First-principles data

With r²SCAN, we obtain for FePd6Au2 [C2/m] an average QTAIM charge of Fe of 0.93 e, an average QTAIM charge of Pd of -0.06 e and an average QTAIM charge of Au of -0.29 e.

Calculations on PbCdMnF6 [P-31c] with r2SCAN+U yield a magnetic moment of 0.56 μ_B/atom.